Computed values

| Formula | Symmetry | System | Theory | Remark | Result | expt. |
|---|---|---|---|---|---|---|
| HfFe5 | F-43m | +2% biaxial strain in the (001) plane, other dimensions held | HSE06 | - | net moment 2.04 μB/atom | - |
| GaAlMo4W2 | P1 | - | HSE06 | - | theoretical band gap 0.00 eV | - |
| C2H6Mg | P21/c | - | AM05 | doubtful: it includes the strain energy of another functional's geometry | energy of formation -0.02 eV/atom | - |
| Sr3Ru2O7 | I4/mmm | +1% biaxial strain in the (110) plane | r²SCAN | - | lattice constant a 3.943 Å; lattice constant c 20.50 Å; density 6.013 g/cm³; mean distance to the nearest neighbour 2.130 Å; shortest distance from Sr to its first shell of neighbours 2.482 Å; longest distance from Sr to its first shell of neighbours 2.822 Å | unstrained Sr3Ru2O7 (body-centred tetragonal, n=2 Ruddlesden-Popper, I4/mmm): a = 3.89, c = 20.732 Å (single crystal) |
| VTiN2 | R-3m | - | r²SCAN | - | lattice constant a 2.956 Å; lattice constant c 14.40 Å; density 5.800 g/cm³; mean distance to the nearest neighbour 2.083 Å; shortest distance from Ti to its first shell of neighbours 2.092 Å; longest distance from Ti to its first shell of neighbours 2.092 Å | - |
| RuNiSrGe2 | I-4m2 | under biaxial strain of -0.8% in the (100) plane | r²SCAN-L | - | density of states within about 0.2 eV of the Fermi level 0.362 states/eV per atom; energy relative to the unstrained cell 1.580 meV/atom; mean in-plane stress, positive in tension -1.086 GPa | - |
| GaIn5P3Sb3 | P3m1 | - | AM05 | - | theoretical band gap 0.00 eV | - |
| In2ZnNb3 | P4/mmm | lattice parameters set to Zr3ZnIn2 values | LDA | - | theoretical band gap 0.00 eV | - |
| InFeRuNb | F-43m | under biaxial strain of +1.5% in the (001) plane | vdW-DF | - | theoretical band gap 0.00 eV | - |
| beta-tantalum heminitride | - | [1-100] axis strained uniaxially by -2.4% | r²SCAN | - | theoretical band gap 0.00 eV | unstrained Ta2N (hexagonal, P63/mmc): band gap = 0 eV (metallic, no gap) |
| WAlInS6 | P-31c | - | PET-MAD-S 1.6 (machine-learned potential) | - | volume 20.0 Å³/atom | - |
| CrVB2 | Amm2 | - | PET-OMat-S (machine-learned potential) | - | energy of formation -0.70 eV/atom | - |
| Sn3Fe3V2 | Pmmm | lattice parameters set to Mn2Fe3Sn3 values | PBEsol | - | mean distance to the nearest neighbour 2.644 Å; mean distance from the V site to its 12 nearest neighbours 2.750 Å | - |
| Cu2HgGeS2Se2 | Fmm2 | - | r²SCAN | doubtful: the gap is so narrow that the bands may be inverted | hole mass (harmonic mean over directions) 0.799 m_e | - |
| BiSn2LaO6 | R-3 | - | r²SCAN | - | theoretical band gap 1.48 eV | - |
| Ni5VAs | P4/mmm | - | PET-OMat-S (machine-learned potential) | - | elastic constant C44 84.42 GPa; Poisson's ratio (Hill average) 0.323; longitudinal speed of sound in a polycrystal 5.648 km/s; transverse speed of sound in a polycrystal 2.891 km/s; elastic Debye temperature 418.4 K | - |